* amorphous HfO2 with 6.7 F per nm², reaction F* + Hf(MeCp)2Me(OMe) → OMe* + Hf(MeCp)2MeF (Hf(MeCp)2Me(OMe) = methoxo(methyl)bis(methylcyclopentadienyl)hafnium), 1.19 nm² cell, gas at 10 Pa: transition-state theory on ωB97M-V//r²SCAN+rVV10 (remark: r2SCAN+rVV10 missed its lab check on sticking probabilities; one patch of a glass that a learned potential made; the saddle may be that of another motion; the slab has a lower form) Arrhenius activation energy of the surface reaction starting from the adsorbed state at 250 °C 0.96 eV, log10 of the surface reaction rate constant relative to the adsorbed state, k in s⁻¹, T = 250 °C 3.0, base-10 logarithm of the reverse rate coefficient in s⁻¹ at 250 °C 7.9, decadic logarithm of the reaction probability per incident molecule at 250 °C 0.0
* bare Cu(111), reaction HfI4 → HfI3* + I* at a full inhibitor layer of butylphosphonic acid (bound by BuPO3H2 → PC4H10O3* + ½ H2; 5.4 per nm²), 1.48 nm² cell, gas at 10 Pa: transition-state theory on r²SCAN+rVV10 (remark: not checked against measurements; a higher saddle may lie on the way; a surface atom is drawn up, over an unknown barrier; an inhibitor lifts off the surface, over an unknown barrier; an unconfirmed saddle; includes a rearrangement of the surface; the inhibitors move aside, over an unknown barrier; with estimated vibrations) Arrhenius activation energy of the surface reaction starting from the adsorbed state at 250 °C 0.63 eV, base-10 logarithm of the Arrhenius A factor for reaction from the adsorbed precursor state in s⁻¹ at 250 °C 12.7, log10 of the surface reaction rate constant relative to the adsorbed state, k in s⁻¹, T = 250 °C 6.6, log10 of the forward turnover frequency in s⁻¹ at 250 °C, neglecting the reverse reaction -4.7
* amorphous SiO2 with 4.1 OH per nm², reaction O-H* + MoO2Cl2 → O-MoO2Cl* + HCl at a full inhibitor layer of (dimethylamino)dimethyl(octyl)silane (bound by SiMe2(nOct)(NMe2) + H* → SiC10H23* + C2H7N; 2.8 per nm²), less one molecule per cell,, 1.45 nm² cell, gas at 10 Pa: transition-state theory on HSE06-D3(BJ)//r²SCAN+rVV10 (remark: not checked against measurements; one patch of a glass that a learned potential made; the reference layer relaxed to a lower form; the slab has a lower form; with estimated vibrations) Arrhenius activation energy of the surface reaction starting from the adsorbed state at 400 °C 0.99 eV, log10 of the surface reaction rate constant relative to the adsorbed state, k in s⁻¹, T = 400 °C 5.8, base-10 logarithm of the reverse rate coefficient in s⁻¹ at 400 °C 12.0, decadic logarithm of the reaction probability per incident molecule at 400 °C -6.8
* clean Ru(10-10) surface, reaction [C6H5N]H* + Hf(NMe2)4 → [C6H5N]Hf(NMe2)3* + HNMe2 (Hf(NMe2)4 = tetrakis(dimethylamido)hafnium) at a full inhibitor layer of aniline (bound by aniline → C6H6N* + ½ H2; 3.3 per nm²), 0.92 nm² periodic slab, gas held at 10 Pa: transition-state theory on rev-vdW-DF2//r²SCAN+rVV10 (remark: not checked against measurements; crowded by its periodic images; its electronic state is in doubt; r2SCAN+rVV10's magnetism here may be an artefact; with estimated vibrations) Arrhenius activation energy of the surface reaction starting from the adsorbed state at 250 °C 1.41 eV, log10 of the surface reaction rate constant relative to the adsorbed state, k in s⁻¹, T = 250 °C -5.3
* bare amorphous Al2O3, reaction Mo(PhEt)2 → Mo(PhEt)* + PhEt (Mo(PhEt)2 = bis(ethylbenzene)molybdenum), 1.11 nm² cell, gas at 10 Pa: transition-state theory on r²SCAN+rVV10 (remark: this method missed its lab check on sticking probabilities; a lower path may exist; crowded by its periodic images; from a constrained structure, not a true saddle; includes a rearrangement of the surface; one patch of a glass that a learned potential made; with estimated vibrations) Arrhenius activation energy of the surface reaction starting from the adsorbed state at 250 °C 1.37 eV, base-10 logarithm of the Arrhenius A factor for reaction from the adsorbed precursor state in s⁻¹ at 250 °C 11.1, log10 of the surface reaction rate constant relative to the adsorbed state, k in s⁻¹, T = 250 °C -2.1
* Mo native oxide, modeled as a-MoO3 with 4.1 OH/nm², reaction Ru(tmm)(CO)3 → Ru(tmm)(CO)2* + CO (Ru(tmm)(CO)3 = tricarbonyl(trimethylenemethane)ruthenium) at a full inhibitor layer of aniline (bound by aniline + OH* → C6H6N* + H2O; 2.7 per nm²), 1.46 nm² periodic slab, gas held at 10 Pa: transition-state theory on r²SCAN+rVV10 (remark: not checked against measurements; from a constrained structure, not a true saddle; one patch of a glass that a learned potential made; with estimated vibrations) Arrhenius activation energy of the surface reaction starting from the adsorbed state at 250 °C 1.84 eV, base-10 logarithm of the Arrhenius A factor for reaction from the adsorbed precursor state in s⁻¹ at 250 °C 14.0, log10 of the surface reaction rate constant relative to the adsorbed state, k in s⁻¹, T = 250 °C -3.7, base-10 logarithm of the reverse rate coefficient in s⁻¹ at 250 °C 7.6, decadic logarithm of the reaction probability per incident molecule at 250 °C -14.8
* Ge(100)-p(2×2) (bare surface, buckled dimers), reaction Ge2H6 → GeH3* + GeH3*, 1.28 nm² periodic slab, gas held at 10 Pa: transition-state theory on optB88-vdW//r²SCAN+rVV10 (remark: r2SCAN+rVV10 missed its lab check on sticking probabilities; a lower path may exist; an approximate top, which may be no true saddle) Arrhenius activation energy of the surface reaction starting from the adsorbed state at 250 °C 0.60 eV, log10 of the surface reaction rate constant relative to the adsorbed state, k in s⁻¹, T = 250 °C 6.4, base-10 logarithm of the reverse rate coefficient in s⁻¹ at 250 °C -4.9, decadic logarithm of the reaction probability per incident molecule at 250 °C -4.6
* clean Co(0001) surface, reaction Ru(EtCp)2 → C14H17Ru* + H* (by C-H scission; Ru(EtCp)2 = bis(ethylcyclopentadienyl)ruthenium) at a full inhibitor layer of bis(dimethylamino)dimethylsilane (bound by SiMe2(NMe2)2 → SiC6H17N2* + ½ H2; 0.7 per nm²), 1.47 nm² periodic slab, gas held at 10 Pa: transition-state theory on optB88-vdW//r²SCAN+rVV10 (remark: not checked against measurements; the inhibitors move aside, over an unknown barrier; with estimated vibrations) Arrhenius activation energy of the surface reaction starting from the adsorbed state at 250 °C 0.29 eV, log10 of the surface reaction rate constant relative to the adsorbed state, k in s⁻¹, T = 250 °C 10.3